With r2SCAN+rVV10, we obtain for the (001) facet of tetragonal LaCu2Ge2 [I4/mmm, tetragonal] a surface energy of 1.67 J/m2.
With r²SCAN, we obtain for triclinic CuTaTc2S4 [P-1, triclinic] a formation energy of -0.82 eV/atom.
Calculations on CsYSe2 [P63/mmc] with r²SCAN yield a net magnetic moment of 0.00 μB/atom.
With r²SCAN, we obtain for a neutral O vacancy in NaNi3O6 [C2/m] a change of the net moment by a vacancy of 0.00 μB.
Calculations on hexagonal Ag3Hg3Sn4O12 [P-62m, hexagonal] with r²SCAN yield a volume of 15.8 Å³/atom.
Calculations on MoS2 with 5% WS2, doped with 10^20.6 cm⁻³ Nb and 10^16.3 cm⁻³ O, grown at 1100 °C with anion share 1 and 10^−4 bar of hydrogen, annealed at 675 °C with our DFT code (r2SCAN) (remark: hydrogen from H2 or its compound with the anion, whichever gives it the lower chemical potential) yield a log10 of the holes per cm³ of 20.60, a log10 of the solubility per cm³ of 20.71 and a supersaturation of -0.0807 eV.
Calculations on monoclinic K8(O2)(PO4)2 [C2/m, monoclinic] with r²SCAN yield a volume of 17.5 Å³/atom.
Calculations on monoclinic Bi(IO3)2Br [C2, monoclinic] with r²SCAN yield an electronic permittivity by r2SCAN of 4.77.
With our DFT code (PBEsol), we obtain for Si: the Si(001) surface with 1 Cl and 2 F added, and 1 Si removed, structure e76881 an energy from the start of 0.51 eV.
With r2SCAN+rVV10, we obtain for orthorhombic GaTeCl [Pnnm, orthorhombic] a net magnetic moment of 0.00 μB/atom.
With HSE, we obtain for monoclinic CdSbBO5 [C2/c, monoclinic] a computed band gap of 3.93 eV.
With r²SCAN, we obtain for CsInSiF6 [F-43m] a volume of 18.2 Å³/atom.
Calculations on KLa2CuTe4 [P2/m] with r²SCAN yield a volume of 35.1 Å³/atom.
Calculations on monoclinic SrB4N4Te [P21/m, monoclinic] with r2SCAN+rVV10 yield a computed band gap of 1.84 eV.
With HSE, we obtain for tetragonal rubidium tetrabromopalladate [P4/mmm, tetragonal] a computed band gap of 2.67 eV.
With GGA-PBEsol, we obtain for Si-terminated 3C-SiC(111) covered with 1/3 ML each of H, OLi and SiH3 at −2.5% strain a grafting energy of -0.611 eV per site.
Calculations on tetragonal NpPd2Ge2 [I4/mmm, tetragonal] with r²SCAN yield a net magnetic moment of 0.00 μB/atom.
With r²SCAN, we obtain for trigonal TcPt3B [P3m1, trigonal] a density of 17.13 g/cm³, an energy above competing phases of 147 meV/atom, a cohesive energy of 6.02 eV/atom and a states at Fermi level of 1.12 per eV per atom.
With r²SCAN, we obtain for the (01-12) facet of trigonal BaTh2N3 [P-3m1, trigonal] a work function of 2.23 eV.
Calculations on the (100) facet of tetragonal CsAu4InS4 [P42/nmc, tetragonal] with r2SCAN+rVV10 (remark: may be polar) yield a surface energy of 0.73 J/m2.
Calculations on Al2O3: α-Al2O3 with 1 Hf added, and 1 Al and 2 O removed, in charge state +1, structure d2d505 with our DFT code (PBEsol) yield an energy from the start of 0.04 eV.
Calculations on Na2SiTeO6 [P-1] with r²SCAN yield a computed band gap of 3.36 eV.
Calculations on tetragonal ZrPS [P4/nmm, tetragonal] with r2SCAN+rVV10 yield a density of 5.06 g/cm³, a cohesive energy of 5.65 eV/atom and a states at Fermi level of 0.315 per eV per atom.
With our DFT code (PBEsol), we obtain for HfO2: polar orthorhombic HfO2 with 1 La, 1 O and 1 Ta added, and 2 Hf removed, in charge state −2, structure 44eacb an energy from the start of 0.10 eV.
With VASP (PBE), we obtain for C-doped Al14Ga18In4N36 a level above the valence edge of 0.5481 eV, a barrier to hole capture of 0.0372 eV, a DLTS peak temperature of 233 K and a luminescence energy of 2.55 eV.
Calculations on rhombohedral LiMgH3 [R3c, rhombohedral] with a fit to the RPA's screening (on r2SCAN's bands) yield an inverse range of the screening of 1.17 Å⁻¹.
With GGA-PBE, we obtain for the (0001) facet of rhombohedral CsTh2Pa2As5 [R-3m, rhombohedral] (differently terminated) a surface energy of 0.63 J/m2.
With VASP (PBEsol with hybrid band edges), we obtain for SnS with Na impurities at 10^19.95 cm⁻³, grown at 700 °C under conditions corresponding to 1 on a scale from anion-poor (0) to anion-rich (1) a log10 of the holes per cm³ of 20.06, an acceptor level of 0.00140 eV, a log10 of the compensating charge per cm³ of 15.37 and a supersaturation of -0.274 eV.
Calculations on triclinic Mo3Se2Br2 [P-1, triclinic] with r2SCAN+rVV10 yield a net magnetic moment of 0.00 μB/atom.
With r²SCAN, we obtain for tetragonal actinium oxybromide [P4/nmm, tetragonal] (face: (0 0 1)) a share of the equilibrium shape on {001} of 71 %.
Calculations on rhombohedral barium hexafluorozirconate [R-3, rhombohedral] (element: F, temperature: 800, vacancies: 0) with PET-MAD, by classical dynamics (remark: an upper limit) yield a log10 of F's tracer diffusion coefficient (or its upper limit) at 800 K in the perfect crystal, in dynamics under a universal potential of -8.23 cm²/s and a log10 of F's ionic conductivity (or its upper limit) at 800 K in the perfect crystal, in dynamics under a universal potential of -3.31 S/cm.
Calculations on Cl–Si–Si(O)–Cl dimers with VASP (PBE, initial state) yield a Si 2p shift of the right atom of 0.78 eV.